crystal; space group; case; method; remark; result
Sn3FeCa; I4mm; -; r2SCAN+SOC; -; "orbital moment of Fe for c-axis magnetisation 0.078 μ_B; m_orb(Fe) for M ∥ a 0.083 μ_B"
Ni2Fe8Ge; C2/m; -; r2SCAN+SOC; -; "magnetic anisotropy energy density 0.31 MJ/m³; E_MAE 0.025 meV per magnetic atom; anisotropy field B_a 0.37 T; κ (magnetic hardness) 0.30; theoretical (BH)_max 507 kJ/m³"
Ba4AsP; P4/mmm; -; r2SCAN+rVV10; -; magnetization M 0.0 μ_B/atom
MoO3 on PtO2; -; -; r2SCAN+rVV10; -; "vdW gap width 2.539 Å; dipole-induced potential step at the interface -0.018 eV"
IrRhFeTa; I-4m2; -; r2SCAN+SOC; -; "magnetic anisotropy energy density 2.21 MJ/m³; E_MAE 0.80 meV per magnetic atom"
K3Po2S; P-62m; -; r2SCAN+rVV10; -; light transmittance τ_v of a 10 nm layer 82 %
BaGeB2Se6; P1; -; DFT-r2SCAN; -; "one-dimensional r.m.s. amplitude of vibration of barium atoms at 0 K 0.046 Å; one-dimensional r.m.s. amplitude of vibration of germanium atoms at 0 K 0.041 Å; one-dimensional r.m.s. amplitude of vibration of boron atoms at 0 K 0.060 Å; one-dimensional r.m.s. amplitude of vibration of selenium atoms at 0 K 0.043 Å"
Tl3PbMn2Cl9; P-3m1; -; r2SCAN+SOC; -; "magnetic anisotropy energy density -0.0036 MJ/m³; E_MAE -0.0048 meV per magnetic atom"
glassy O0.6667Sn0.3333; -; Mn-on-Sn substitution; DFT-HSE06; "this method missed its lab check; a learned potential made the glass"; "standard deviation of the site distribution of vertical levels for the -1 to 0 transition, referenced to the valence band top 0.36 eV; standard deviation of the site distribution of vertical levels for the -2 to -1 transition, referenced to the valence band top 0.57 eV"
Pd2Au2Zn5; P-1; 197Au Mössbauer spectrum; DFT-r2SCAN; -; "Au quadrupole splitting -0.70 mm/s; EFG V_zz (Au) -6.43 ×10²¹ V/m²; gold electric field gradient (EFG) asymmetry parameter 0.42"
HfZr3O8; P1; Mn on Hf's site, in the growth that favours it most; r2SCAN with HSE06 band edges; -; defect formation enthalpy with the Fermi energy at midgap 0.75 eV
MoTl2O4; C2; -; DFT-r2SCAN; -; "O a-axis RMS displacement at 298 K 0.221 Å; rms displacement of O along the b axis at 298 K 0.206 Å; square root of the c-axis mean-square displacement (MSD) of O at 298 K 0.202 Å"
Ga4AuPd3Ba2; P-4m2; -; DFT-r2SCAN; -; "EFG V_zz (Au) 20.8 ×10²¹ V/m²; gold electric field gradient (EFG) asymmetry parameter 0.00"
PtMgCe; P-62m; -; DFT-r2SCAN; -; redness (a*) 1
TiC2N6H12F6; C2/m; -; r2SCAN+rVV10; -; "N a-axis RMS displacement at 298 K 0.153 Å; rms displacement of N along the b axis at 298 K 0.153 Å; square root of the c-axis mean-square displacement (MSD) of N at 298 K 0.206 Å; H a-axis RMS displacement at 298 K 0.186 Å; rms displacement of H along the b axis at 298 K 0.186 Å; square root of the c-axis mean-square displacement (MSD) of H at 298 K 0.248 Å"
Zr3La4O12; P1; Ni-on-Zr substitution, Wyckoff position 1a at (0.84, 0.7, 0.46), chemical potentials most favourable to the defect; r2SCAN with HSE06 band edges; -; defect formation enthalpy with the Fermi energy at midgap 0.68 eV
Fe14MnSi; Cmmm; -; DFT-r2SCAN; -; elastic stiffness constant C23 62.4 GPa
Cs3VO8C; Cm; calculated at 300 K; DFT-r2SCAN; -; "four-phonon percentage of the total scattering rate of heat-carrying phonons 15; percent of lattice heat conduction due to interband phonon tunneling 22"
SnZn2Se4; I-4; Mn-on-Sn substitution, at the allowed chemical potentials that minimize its formation energy; r2SCAN+rVV10 with HSE06 band edges; -; defect formation enthalpy with the Fermi energy at midgap 1.37 eV
Ti3AlS6; P-1; -; r2SCAN shifted to the HSE06 gap; -; α_direct at λ = 589 nm 37 per μm
BaMg3TiN4; Cm; Mg on Ti's site, in the growth that favours it most; r2SCAN with HSE06 band edges; further charges may be stable; defect formation enthalpy with the Fermi energy at midgap 0.85 eV
BaPd3Ga2; P6/mmm; -; DFT-r2SCAN; -; light transmittance τ_v of a 10 nm layer 35 %
Au2CeCl6; C2/c; 197Au Mössbauer spectrum; r2SCAN+rVV10; -; "Au quadrupole splitting -3.17 mm/s; EFG V_zz (Au) -29.4 ×10²¹ V/m²; gold electric field gradient (EFG) asymmetry parameter 0.34"
Ba2MgC6O6N6; R-3; S on N's site, in equilibrium with the phases into which the crystal would decompose; r2SCAN with HSE06 band edges; further charges may be stable; E_f(q = +1, E_F = E_VBM) 0.11 eV